Calculated properties

According to r2SCAN+rVV10, a free-standing (112) slab of tetragonal (P42/nmc) HfO$_{2}$ with 8 cation layers (indices w.r.t. 3.6×3.6×5.2 Å cell, O swapped for 2 F on both sides, 3× per side per 36 Å²) (remark: not checked against measurements; it may have no barrier to the lower form; only metastable) has an avg. bond length (cation layer no. 1 from the higher-vacuum-level surface) of 2.051 Å, an avg. bond length (cation layer no. 2 from the higher-vacuum-level surface) of 2.126 Å, an avg. bond length (cation layer no. 3 from the higher-vacuum-level surface) of 2.155 Å, an avg. bond length (cation layer no. 4 from the higher-vacuum-level surface) of 2.129 Å, an avg. bond length (cation layer no. 5 from the higher-vacuum-level surface) of 2.143 Å and an avg. bond length (cation layer no. 6 from the higher-vacuum-level surface) of 2.160 Å. According to r2SCAN+rVV10, a freestanding (100)-oriented rutile TiO$_{2}$ (P42/mnm) film 6 cation layers thick (2×2 slab, both faces treated alike, 1 × (2 N substituting 3 O) per face, per 54 Å² cell) (remark: not checked against measurements) has an avg. bond length (cation layer no. 1 from the higher-vacuum-level surface) of 1.867 Å, an avg. bond length (cation layer no. 2 from the higher-vacuum-level surface) of 1.933 Å, an avg. bond length (cation layer no. 3 from the higher-vacuum-level surface) of 1.949 Å, an avg. bond length (cation layer no. 4 from the higher-vacuum-level surface) of 1.942 Å, an avg. bond length (cation layer no. 5 from the higher-vacuum-level surface) of 1.936 Å and an avg. bond length (cation layer no. 6 from the higher-vacuum-level surface) of 1.865 Å. At the r2SCAN+rVV10 level, an unsupported (0001) nanosheet of 6 cation layers taken from the wurtzite polymorph of AlN (P6_3mc) ((2×2) surface cell, NH$_{2}$⁻ on the positive face and H⁺ on the negative face, 1 of each added per 33 Å²) (remark: not checked against measurements; without spin, though a triplet is lower in r2SCAN+rVV10; it may have no barrier to the lower form; only metastable) shows an average bond distance in metal layer 1 counting from the positively polarised surface of 1.887 Å, an average bond distance in metal layer 2 counting from the positively polarised surface of 1.871 Å, an average bond distance in metal layer 3 counting from the positively polarised surface of 1.869 Å, an average bond distance in metal layer 4 counting from the positively polarised surface of 1.872 Å, an average bond distance in metal layer 5 counting from the positively polarised surface of 1.868 Å and an average bond distance in metal layer 6 counting from the positively polarised surface of 1.851 Å. At the r2SCAN+rVV10 level, an isolated slab with 8 metal-atom layers built from bulk P21/c Hf$_{0.5}$Zr$_{0.5}$O$_{2}$ in the (011) orientation (hafnium and zirconium occupying alternate planes, 1 NH$_{3}$ added to each face of the 38 Å² cell) (remark: not checked against measurements; sensitive to the arrangement of H) shows an avg. bond length (cation layer no. 1 from the higher-vacuum-level surface) of 2.096 Å, an avg. bond length (cation layer no. 2 from the higher-vacuum-level surface) of 2.134 Å, an avg. bond length (cation layer no. 3 from the higher-vacuum-level surface) of 2.131 Å, an avg. bond length (cation layer no. 4 from the higher-vacuum-level surface) of 2.132 Å, an avg. bond length (cation layer no. 5 from the higher-vacuum-level surface) of 2.132 Å and an avg. bond length (cation layer no. 6 from the higher-vacuum-level surface) of 2.132 Å.